Computed values

With r²SCAN ΔSCF on r²SCAN+rVV10 geometries, we obtain for an O atom (bonded to Ru, and to Si of the surface) of intact adsorbed RuO4 on dried amorphous SiO2, with strained, exposed Si and 1.4 free OH per nm² (coverage 0.69 per nm²) (remark: its lab check passed, but had no case like this; one small patch, and a learned potential made the glass; the surface is metastable, as it has a lower form) an initial-state part of the O 1s shift (relative to the substrate's own line) of 2.07 eV.
Calculations on an O atom (bonded to F and 2 Al of the surface) of reacted atomic O (turned into FO (with F from the slab, on Al)) on F-terminated α-Al₂O₃(0001) with a bridging F coverage of 15.3 nm⁻² (coverage 0.73 per nm²) with r²SCAN ΔSCF on r²SCAN+rVV10 geometries (remark: not checked against measurements; other products may be lower) yield an initial-state part of the O 1s shift (relative to O bonded to 2 H in gaseous H2O) of 3.32 eV.